{"compound": "Si0.75Ge0.25(001)/SiO2 heterostructure with the Si0.75Ge0.25 epitaxially strained to Si", "system": "Ge atom (bonded to 3 Si at 2.42 to 2.58 Å; 2.0 Å from the defect's centre; 6.3 Å into the Si0.75Ge0.25 from the interface) at a Ge vacancy (charge 0; 7.7 Å into the Si0.75Ge0.25 from the interface) in a stack", "method": "HSE06 ΔSCF", "remark": "atoms' shifts narrowly missed their lab check; one small model of the interface; the alloy is an ordered stand-in", "Ge 2p binding energy shift referenced to the average in the interior of defect-free Si0.75Ge0.25 [eV]": 0.07}
{"compound": "Ge", "system": "lithium–tin defect pair (Li_i–Sn_Ge), at the measured lattice, charge +1, atom: Ge with 3 Ge at 2.43 to 2.47 Å, 1 Li at 2.56 Å and 1 Sn at 2.63 Å, 2.6 Å from the defect", "method": "r2SCAN ΔSCF", "remark": "such values missed their lab check; one k-point can split like atoms by about 0.3 eV", "EB(Ge 2p) − EB(Ge 2p, perfect crystal) [eV]": 0.24, "initial-state Ge 2p binding-energy shift with respect to the pristine crystal [eV]": 0.29, "screening contribution to the Ge 2p binding-energy shift with respect to the pristine crystal [eV]": -0.05}
{"compound": "beta-Ga2O3", "space_group": "C2/m, no. 12", "system": "germanium–beryllium defect pair (Ge_Ga–Be_Ga), charge 0, on the Ga site with 4 O at 1.84 to 1.87 Å, atom: Ge with 4 O at 1.76 to 1.79 Å, part of the defect", "method": "HSE06 ΔSCF on r2SCAN geometries", "remark": "such values missed their lab check", "Ge 2p BE shift referenced to the germanium-on-gallium defect with charge +1 [eV]": -0.44}
{"compound": "argutite (GeO2)", "system": "substitutional platinum impurity at the germanium site (Pt_Ge), charge 0, atom: Ge with 6 O at 1.86 to 1.92 Å, 2.9 Å from the defect", "method": "HSE06 ΔSCF on r2SCAN geometries", "remark": "such values missed their lab check", "EB(Ge 2p) − EB(Ge 2p, perfect crystal) [eV]": -0.16}
{"compound": "GeO2 on Ge(001)", "system": "Ge atom (bonded to 3 Ge at 2.46 to 2.52 Å; 0.0 Å from the defect's centre; 0.6 Å into the Ge from the interface) at a Ge dangling bond (backed by three Ge) (charge -1; 0.6 Å into the Ge from the interface) in a stack", "method": "HSE06 ΔSCF", "remark": "atoms' shifts narrowly missed their lab check; one small model of the interface", "Ge 2p core-level shift (CLS) referenced to the same atom in the defect-free cell [eV]": -0.99}
{"compound": "alpha-Al2O3", "system": "germanium–calcium defect pair (Ge_Al–Ca_Al), charge 0, atom: Ge with 6 O at 1.89 to 1.92 Å, part of the defect", "method": "HSE06 ΔSCF on r2SCAN geometries", "remark": "such values missed their lab check", "Ge 2p BE shift referenced to the germanium-on-aluminum defect with charge +1 [eV]": -0.64}
{"compound": "heteroepitaxial Si0.5Ge0.5 on Si(001) constrained to the substrate's in-plane lattice constant", "system": "Ge atom (bonded to 2 Si at 2.40 to 2.41 Å and 2 Ge at 2.43 to 2.44 Å; 3.9 Å from the defect's centre; 4.9 Å into the Si0.5Ge0.5 from the interface) at a Si vacancy (charge -1; spin moment 1 μB; 2.1 Å into the Si0.5Ge0.5 from the interface) in a stack", "method": "PBEsol ΔSCF on HSE06 geometries", "remark": "atoms' shifts narrowly missed their lab check; one small model of the interface; the mean of any spin-split line", "Ge 2p core-level shift (CLS) referenced to the same atom in the defect-free cell [eV]": -0.29}